r2SCAN+rVV10 gives orthorhombic Ge4 La1 Ni2 Y1(110) [Amm2] (slab thickness = 5.9 Å) a WF of 4.0 eV.
SevenNet-l3i5 (machine-learned potential) predicts that a neutral O vacancy (next to 4 Y) in Y6IrO12 [R-3] (38-atom cell, from the pure elements) has an E_form of 1.7 eV.
PBEsol+DMFT gives monoclinic Co2 Ni6 Pd1 [C2/m] a max. long-lived d moment (PM state) of 1.437 Bohr magnetons, a largest equal-time local magnetic moment of any d shell of 1.807 Bohr magnetons and a ratio of the quasiparticle effective mass to the band mass of 3.089.
hybrid DFT (HSE06) predicts that rhombohedral Ag1 Au2 Zn1(11-20) [R-3m] (slab thickness = 13.1 Å) has a WF of 4.4 eV.
DFT-PBEsol predicts that a (010) film of CaNiAl (about 8 Å thick (on the ordered crystal's own axes), with Pd for the outermost Ni) has an average nearest-neighbour interatomic distance of 2.620 Å, a geometric thickness (center to center of the outermost atoms) of 6.738 Å and a nearest-neighbor distance between a substituted site and the rest of the film of 2.442 Å.
DFT-PBEsol predicts that orthorhombic ordered In0.8Al0.2P0.2Sb0.8 [Imm2] has a bulk modulus B0 of 48 GPa.
PET-OMat-S (machine-learned potential) predicts that a neutral Mo-on-Si antisite (10-fold site) in Mo3Si4 [I4/mmm] (35-atom cell, Mo-rich) has an E_form of 1.6 eV.
DFT-PBEsol predicts that orthorhombic Pb2 S3 Sn1(110) [Pmmn] (slab thickness = 11.7 Å) has an average nearest-neighbour interatomic distance of 2.685 Å, a film thickness t from the outermost nuclear positions of 10.20 Å and a smallest interatomic separation of 2.585 Å.